First-principles data

- Ti5Al2C3 (R-3m), Pd substituting for Al, 1 in 8: r2SCAN meta-GGA DOS within ~0.4 eV of EF 0.407 states/eV per atom
- BaMgTe₂O₇ (Ama2, no. 40), La atom occupying a Ba lattice site, 1 in 4: r2SCAN meta-GGA unit-cell edge length a 5.620 angstrom, b lattice parameter 14.96 angstrom, unit cell dimension c 7.285 angstrom, doped-site bond distance d_avg, averaged over the 10 nearest neighbours 2.755 angstrom, relative change in mean atomic volume -1.841 %
- CdHg2SeTe2 (I-4m2), V substituting for Cd, 1 in 5: r2SCAN+D3(BJ)-ATM (remark: doubtful: the moment doesn't fit the electron count, so bands are partly filled on this k-mesh) net magnetic moment of the simulation cell (spin only) 2.75 Bohr magnetons, maximum site-projected spin moment 2.458 Bohr magnetons
- Ba₃Se₂Po (P3̄m1, no. 164), (101̄0) facet, 16.4 Å film: HSE06 hybrid DFT electron affinity χ 2.45 eV
- Cu3Au-type PtCu₃, Fe atom occupying a Pt lattice site, 25% Fe: AM05 DOS within ~0.4 eV of EF 0.542 states/eV per atom, spin polarization P close to the Fermi level -42.53 %, net magnetic moment of the simulation cell (spin only) 3.189 Bohr magnetons, maximum site-projected spin moment 2.835 Bohr magnetons
- NiAu4Cu3 (Pmmm), neutral Cu vacancy (next to 8 Au, 2 Cu and 2 Ni), 32-atom cell, from the pure elements: r2SCAN meta-GGA formation enthalpy 0.51 eV
- ScRu₂Ge₂ (I4/mmm, no. 139), neutral Ge vacancy, 25-atom cell: r2SCAN+SOC DOS within ~0.4 eV of EF 0.534 states/eV per atom
- ScTa2Ru (Immm): MACE-MPA-0 (machine-learned potential) enthalpy of formation -0.27 eV per atom
- elpasolite Rb₂NaVF₆, neutral Na interstitial, 30-atom cell: r2SCAN meta-GGA DOS within ~0.4 eV of EF 0.330 states/eV per atom, spin polarization P close to the Fermi level 100 %, net magnetic moment of the simulation cell (spin only) 7 Bohr magnetons, maximum site-projected spin moment 2.259 Bohr magnetons
- AuSb (Fm3̄m, no. 225), (110) facet, 4.0 Å film: r2SCAN meta-GGA specific surface energy 0.70 J/m2
- Sr₂TeH₂ (I4/mmm, no. 139), (100) facet, 12.3 Å film: r2SCAN meta-GGA specific surface energy 0.90 J/m2
- Sc2TiRu3Si3 (Amm2), (010) surface, 17.4 Å film: rev-vdW-DF2 work function φ 4.04 eV
- Cr₁₂Pd₃Rh (Fm3̄, no. 202): PET-OMat-S (machine-learned potential) compression modulus 119 GPa
- AgCu2Cl4 (P-42m), Zn substituting for Cu, 1 in 8: DFT (PBEsol) energy of substitution -1.72 eV
- Ca5MnSe6 (C2/m), neutral Se interstitial, 36-atom cell, from the pure elements: DFT (PBEsol) formation enthalpy 1.50 eV
- In5NP4 (R3m), (11-20) surface, 8.1 Å film: DFT (PBEsol) electron affinity χ 4.41 eV